compound & symmetry & functional & ΔE$_{f}$ [eV per atom] & measured \\
\hline
Li$_{12}$Hg$_{5}$CdSi$_{6}$O$_{24}$ & Pm & r2SCAN meta-GGA & -2.18 & - \\
FeCoGe2 & P21 & r2SCAN meta-GGA & 0.04 & - \\
CaYCrNbO$_{6}$ & Pc & r2SCAN meta-GGA & -3.10 & - \\
HfO2 & P-3m1 & r2SCAN meta-GGA & -3.51 & HfO2 (monoclinic, P21/c): formation enthalpy = -1144.7 kJ/mol, or -3.9547 eV/atom (298 K) \\